Calculated properties

TiN(100) (clean surface), trihydrido(trimethylamine)aluminium adsorbed on a full inhibitor layer of butanethiol (bound by BuSH → C4H9S* + ½ H2; 5.6 per nm²), less one molecule per cell,, 10 Pa gas pressure, 1.78 nm² cell by transition-state theory on rev-vdW-DF2//r2SCAN+rVV10 (remark: not checked against measurements; its electronic state is in doubt; the adsorbed precursor has a lower state, perhaps behind a barrier; the reference layer relaxed to a lower form; with estimated vibrations) -> log10 of the equilibrium fractional coverage by the intact molecule, ignoring reactions (250 °C) -9.7
clean Ru(0001) surface, bis(cyclopentadienyl)cobalt adsorbed on a full inhibitor layer of bis(dimethylamino)dimethylsilane (bound by SiMe2(NMe2)2 → SiC6H17N2* + ½ H2; 1.9 per nm²), less one molecule per cell,, 10 Pa gas pressure, 1.57 nm² cell by transition-state theory on rev-vdW-DF2//r2SCAN+rVV10 (remark: not checked against measurements; with estimated vibrations) -> log10 of the equilibrium fractional coverage by the intact molecule, ignoring reactions (250 °C) -2.7
a-SiO$_2$ with a surface OH coverage of 4.1 per nm², reaction O-H* + RuCpEt(CO)2 → O-Ru(C5H5)(CO)2* + C2H6 (RuCpEt(CO)2 = dicarbonyl(cyclopentadienyl)(ethyl)ruthenium) at a full inhibitor layer of bis(dimethylamino)dimethylsilane (bound by SiMe2(NMe2)2 + H* → SiC4H12N* + C2H7N; 2.1 per nm²), less one molecule per cell,, 10 Pa gas pressure, 1.45 nm² cell by transition-state theory on r2SCAN+rVV10 (remark: not checked against measurements; one patch of a glass that a learned potential made; the reference layer relaxed to a lower form; the slab has a lower form; with estimated vibrations) -> log10 of the net rate per site in s⁻¹, ignoring competing reactions (150 °C) -14.7, log10 of the net rate per site in s⁻¹, ignoring competing reactions (250 °C) -12.1, log10 of the net rate per site in s⁻¹, ignoring competing reactions (350 °C) -10.3
HfO$_2$ (amorphous, 6.7 surface F per nm²), MoO2Cl2 adsorbed, 10 Pa gas pressure, 1.19 nm² cell by transition-state theory on optB88-vdW//r2SCAN+rVV10 (remark: not checked against measurements; includes a rearrangement of the surface; one patch of a glass that a learned potential made; the slab has a lower form) -> log10 of the equilibrium fractional coverage by the intact molecule, ignoring reactions (250 °C) -2.3